First-principles data

crystal	system	functional	remark	result
the aqueous cleavage of the Si-N bond of Si(NHSiH3)2F-NHSiH3 (a cluster model of silicon nitride) by water (helped by H3PO4)	3 further explicit waters, etchant at 1 mol/L, associative path	ωB97M-V/SMD//B3LYP-D4	this method missed its lab check	electronic energy of the seventh transition state relative to the separated reactants (H transfer) -50.8 kJ/mol; electronic energy of the seventh intermediate relative to the separated reactants (adduct) -61.2 kJ/mol; electronic energy of the eighth transition state relative to the separated reactants (Si-N breaks) -40.0 kJ/mol; electronic energy change from the isolated reactants to the product complex -88.5 kJ mol⁻¹
aqueous hydrolysis of the Si-O bond of Si(NH2)2(OH)-OSiH3 (SiON cluster model) assisted by H3PO4	3 further explicit waters, etchant at 1 mol/L, associative path	ωB97M-V/SMD//B3LYP-D4	this method missed its lab check	electronic energy of the seventh transition state relative to the separated reactants (H transfer) -114.8 kJ/mol; electronic energy of the seventh intermediate relative to the separated reactants (adduct) -117.4 kJ/mol; electronic energy of the eighth transition state relative to the separated reactants (H transfer) -110.9 kJ/mol; electronic energy of the eighth intermediate relative to the separated reactants (adduct) -113.4 kJ/mol; electronic energy of the ninth transition state relative to the separated reactants (Si-O breaks) -102.5 kJ/mol; electronic energy change from the isolated reactants to the product complex -137.5 kJ mol⁻¹